{"compound": "zinc-blende ZnTe", "system": "interstitial carbon atom", "method": "DD-RSH-CAM", "nearest-neighbour distance dNN of C (neighbour: Zn), charge +2 [Å]": 1.94, "nearest-neighbour distance dNN of C (neighbour: Zn), charge +1 [Å]": 1.92, "nearest-neighbour distance dNN of C (neighbour: Zn), charge 0 [Å]": 1.96, "nearest-neighbour distance dNN of C (neighbour: Zn), charge -1 [Å]": 1.92, "nearest-neighbour distance dNN of C (neighbour: Zn), charge -2 [Å]": 1.96}
{"compound": "HF2⁻-induced splitting of Si(CH2SiH3)(OH)2-NHSiH3 (SiCN model cluster) at its Si–N bond under aqueous conditions", "system": "3 additional explicit water molecules, 1 M etchant, associative mechanism", "method": "PBE0-D3(BJ)/SMD//B3LYP-D4", "remark": "this method missed its lab check; in ωB97M-V/SMD it lies below a neighboring minimum, so is no barrier from that side", "G_rel(TS2) at 25 °C (Si–N bond rupture, isolated reactants = 0) [kJ/mol]": 8.7}
{"compound": "clean (110) surface of tungsten", "system": "reaction HfCl4 → HfCl3* + Cl* at a full inhibitor layer of trimethoxy(propyl)silane (bound by Si(nPr)(OMe)3 → SiC5H13O2* + CH2O* + ½ H2; 2.0 per nm²), less one molecule per cell,, lateral cell area: 1.48 nm²", "method": "r²SCAN+rVV10", "remark": "not checked against measurements; the reference layer relaxed to a lower form", "ETS − E(separated reactants) [eV]": -2.92, "transition-state destabilization by the inhibitor (positive if raised), inhibited minus uninhibited surface at their respective best sites [eV]": 0.10, "E(adsorbed products) − E(separated reactants) [eV]": -3.06}
{"compound": "the reaction TiF4* + H* → TiF3* + HF* on Al-terminated γ-TiAl(110)", "method": "rev-vdW-DF2", "d(Ti–F) at the transition state for the bond being cleaved [Å]": 3.66, "F···H distance in the TS geometry (bond making) [Å]": 1.07, "modulus of the imaginary harmonic frequency of the transition structure on a rigid slab [1/cm]": 173, "net Bader charge on the adsorbate in the activated complex [e]": -1.85, "ZPVE correction to the forward barrier height [eV]": -0.06}
{"compound": "I substituting for one Al atom at a depth of 5.7 Å in Al-terminated NiAl(100)", "method": "rev-vdW-DF2", "height h of I above the top atoms of the bare surface [Å]": -5.62, "off-site displacement of I [Å]": 0.11, "closest iodine–nickel contact distance [Å]": 2.63, "closest iodine–aluminum contact distance [Å]": 2.97, "net charge on iodine (Bader partitioning) [e]": -0.29, "maximum atomic displacement d_max in the host [Å]": 0.25}
{"compound": "CH3O(a) → HCHO(a) + H(a) on the Rh(211) facet", "method": "optB88-vdW//rev-vdW-DF2", "remark": "not checked against measurements", "ΔrE for separately adsorbed species [eV]": 0.01}
{"compound": "h-BN", "space_group": "P63/mmc, hexagonal", "system": "silver-on-boron substitution, optimal growth conditions for doping, Ag at 0 eV and B at -1.77 eV on a chemical-potential scale where the pure elements are 0", "method": "r²SCAN+rVV10 with HSE06 band edges", "remark": "not converged with the cell's size; an unsure finite-size correction; not checked against measurements", "defect formation energy at the valence band maximum (q = -3) [eV]": 20.86}
{"compound": "amorphous In-Ga-Zn-O (In:Ga:Zn = 2:2:1)", "system": "In atom (bonded to 5 O at 2.02 to 2.20 Å), melt-quench model no. 6, without defects", "method": "HSE06 on r²SCAN geometries", "remark": "such values missed their lab check, which had only other elements; a learned potential made the glass", "¹¹⁵In nuclear quadrupole coupling constant (C_Q) [MHz]": 136}
{"compound": "O interstitial in a stack of monoclinic HfO2(001) between two Ti3AlC(001) electrodes", "system": "d = 2.1 Å from the electrode's outermost plane, interface 2, 7.5×10¹³ cm^-2", "method": "DFT-HSE06", "remark": "one site in one model; includes a wider rearrangement of the stack; run without spin; only its sign was checked against measurements", "electron injection barrier shift (positive = EWF increase) [eV]": 0.08}
{"compound": "clean (0001) surface of ruthenium", "system": "reaction Hf(NMe2)4 → C8H23HfN4* + H* (by C-H scission; Hf(NMe2)4 = tetrakis(dimethylamido)hafnium) at a full inhibitor layer of iodoethane (bound by EtI → C2H4* + I* + ½ H2; 2.5 per nm²), less one molecule per cell,, lateral cell area: 1.57 nm²", "method": "rev-vdW-DF2//r²SCAN+rVV10", "remark": "not checked against measurements; no path to this product was searched; the inhibitors move aside, over an unknown barrier", "E(adsorbed products) − E(separated reactants) [eV]": -0.98}
{"compound": "gas-phase reaction CoI2 → CoI + I", "method": "PBE0-D3(BJ)", "remark": "spin-orbit coupling is treated only roughly", "ΔH_diss(298 K) of the bond [kJ/mol]": 285.6, "ΔS_rxn at 298 K and 1 bar [J/(mol K)]": 122}
{"compound": "(102) Rh2Si surface", "space_group": "Pnma, orthorhombic", "system": "outer planes as cut: Rh/Si/Si2/Si at depths of 0.0/0.2/0.4/0.6 Å, axes: 5.5 × 3.9 × 7.4 Å", "method": "optB88-vdW//rev-vdW-DF2", "remark": "not checked against measurements", "work function Φ [eV]": 5.0}
{"compound": "bare Pt(111)", "system": "ordered monolayer of the thiol C11H24S (R-SH → RS* + ½ H2, R = undecyl), 3.75 molecules per nm², 1 per cell", "method": "rev-vdW-DF2", "remark": "not checked against measurements", "energy of reaction per attached molecule starting from the unfunctionalised substrate and the gas (negative if downhill) [eV]": -2.48, "ΔE_rxn per unit area (vs uncoated surface + gas, negative if exothermic) [eV/nm²]": -9.3, "bare-substrate work function [eV]": 5.97}
{"compound": "monoclinic ZrO2", "space_group": "P21/c, monoclinic", "system": "copper-on-zirconium substitution, charge +1, spin 1, about C1 symmetry, nucleus: O with 1 Cu at 1.84 Å and 2 Zr at 2.36 to 2.44 Å, with the most spin", "method": "DFT-HSE06", "remark": "a lower, rearranged state exists", "¹⁷O isotropic hyperfine coupling constant [MHz]": -31.3, "¹⁷O axial hyperfine parameter b with A∥ = a + 2b [MHz]": -64.1, "¹⁷O nuclear quadrupole coupling e²Qq/h [MHz]": -12.8, "asymmetry parameter η": 0.68, "Voronoi spin population of the atom [electrons]": 0.913, "site-projected net spin of s character (PAW sphere) [electrons]": 0.014}
{"compound": "low quartz (SiO2)", "system": "interstitial fluorine atom paired with a tin-on-silicon substitution, charge 0, spin 1/2, about C1 symmetry, nucleus: Si with 4 O at 1.59 to 1.68 Å, 1.68 Å from the atom with the most spin", "method": "PBEsol on HSE06 geometries", "remark": "HSE06, which gave the structure, may spread the hole too far", "Voronoi spin population of the atom [electrons]": -0.001}
{"compound": "bulk ZnO (P63mc) in which selenium occupies 2.78% of the oxygen positions (impurity density 1.2×10²¹ cm⁻³)", "system": "periodic dopants in charge state q = 0, undoped lattice parameters from r2SCAN, w/o SOC", "method": "TASK on r²SCAN geometries", "remark": "not checked against measurements", "v_doped/v_undoped (conduction band velocity, supercell folding corrected, at the filling level for one electron per dopant)": 1.01, "unfolded CB spectral weight at EF assuming 1 e⁻ per dopant [%]": 95, "projection of the conduction band onto Se atoms at the Fermi energy for one electron per dopant atom [%]": 1.7, "pre-doping CB weight on the replaced atom at EF for 1 e⁻ per dopant [%]": 1.5}
{"compound": "Zr2Ni2Sn", "space_group": "P4/mbm, tetragonal", "system": "DFT-r2SCAN optimised crystal structure", "method": "DFT-HSE06", "⟨vF⟩ [×10⁵ m/s]": 5.59}
{"compound": "free-standing HfO2 slab (parent phase: monoclinic P21/c, orientation: (111), cation layers: 2)", "system": "4 H2O(ads) per side per cell, cell area 49 Å²", "method": "r²SCAN+rVV10", "remark": "the same calculation in HSE06 missed its lab check; sensitive to the arrangement of H; the k-mesh can miss a band edge", "IP (bulk VBM, average of both sides) [eV]": 6.39}
{"compound": "polar Pca2₁ Hf0.5Zr0.5O2 containing Lu on 12.5% of cation sites together with compensating O-site vacancies on 3.12% of O sites", "system": "stress-free, single Hf14Zr14Lu4O62 special quasirandom structure, collective polarization reversal through the Pbcm intermediate with oxygen crossing the cation planes", "method": "r²SCAN+rVV10", "remark": "this method missed its lab check; real films switch at far lower fields", "intrinsic coercive field for forward switching, from the steepest slope of the energy path [MV/cm]": 23.0, "ideal coercive field from the steepest point of the switching energy profile, backward [MV/cm]": 32.7}
{"compound": "α-GaN", "system": "chromium-on-gallium substitution, orientation-averaged, defect charge +1, spin moment 2 μB, concentration 1·10²⁰ cm⁻³, neglecting scattering by free electrons and holes", "method": "r²SCAN + T-matrix and Boltzmann transport", "remark": "this method missed its lab check on dopants that give free carriers; leaves out scattering by the defect's spin or reorientation; the change in the bonds probably reaches beyond the atoms calculated", "LTC at 300 K with the defect modelled solely by its mass difference ΔM [W m-1 K-1]": 213}
{"compound": "Br + I system (two neutral atoms in free space)", "system": "lowest electronic state located, positive if the negative end points away from I", "method": "scalar-relativistic r²SCAN", "dipole moment μ at an interatomic distance of 2.2 Å [D]": 0.19, "dipole moment μ at an interatomic distance of 2.4 Å [D]": 0.50}
{"compound": "gaseous (bis(trimethylsilyl)amido)diethylindium (InEt2(hmds))", "system": "C atom (bonded to 3 H and Si; C-Si 1.88 Å; one of 4 alike), isolated molecule", "method": "r²SCAN+rVV10", "d(C–H) [Å]": 1.09}
{"compound": "He + Fe system (two neutral atoms in free space)", "system": "Φ = V/VC, with VC the bare-nucleus Coulomb repulsion, lowest electronic state found", "method": "scalar-relativistic r²SCAN", "remark": "not checked against measurements", "screening function Φ(R = 0.05 Å)": 0.693, "screening function Φ(R = 0.07 Å)": 0.613, "screening function Φ(R = 0.1 Å)": 0.517, "screening function Φ(R = 0.125 Å)": 0.455, "screening function Φ(R = 0.15 Å)": 0.404, "screening function Φ(R = 0.2 Å)": 0.320}
{"compound": "amorphous In-Ga-Zn-O (In:Ga:Zn = 3:1:2)", "system": "O atom (bonded to 3 In and 1 Zn at 2.09 to 2.36 Å), melt-quench model no. 4, without defects", "method": "r²SCAN with semicore states", "remark": "such values missed their lab check; a learned potential made the glass", "¹⁷O quadrupolar coupling constant C_Q [MHz]": 3.60}